{"compound": "clean a-Al2O3", "system": "reaction Al(acnac)2* + Hacnac(g) → Al(acnac)3* + H* (on O) (acnac = 4-iminopent-2-en-2-olate) at a top Al atom (originally bonded to 3 O), 1.11 nm² supercell", "method": "ωB97M-V//r2SCAN+rVV10", "remark": "not checked against measurements; a state may be metastable; crowded by its periodic images; one patch of a glass that a learned potential made", "reaction energy of the ligand's uptake [eV]": -1.30}
{"compound": "amorphous AlF3", "system": "reaction Al* + F* + Hhfac(g) → Al(hfac)* + HF(g) at a top Al atom (originally bonded to 5 F), 1.39 nm² cell", "method": "RPBE//r2SCAN+rVV10", "remark": "not checked against measurements; one site of one small amorphous model", "reaction energy of the ligand's uptake [eV]": 0.28}
{"compound": "ScF3(100) at its fivefold site", "system": "reaction ScCl2* + F* + HCl(g) → ScCl3* + HF(g) at a top Sc atom (originally bonded to 5 F), 1.62 nm² supercell", "method": "HSE06-D3(BJ)//r2SCAN+rVV10", "remark": "not checked against measurements; a state may be metastable", "reaction energy of the ligand's uptake [eV]": 0.33}
{"compound": "amorphous HfO2 with 6.7 F per nm²", "system": "reaction Hf(C2H5)3* + F* + C2H6(g) → Hf(C2H5)4* + HF(g) at a top Hf atom (originally bonded to 5 F and 1 O), 1.19 nm² cell", "method": "rev-vdW-DF2//r2SCAN+rVV10", "remark": "not checked against measurements; a state may be metastable; one patch of a glass that a learned potential made; the surface is metastable, as it has a lower form", "reaction energy of the ligand's uptake [eV]": 3.30}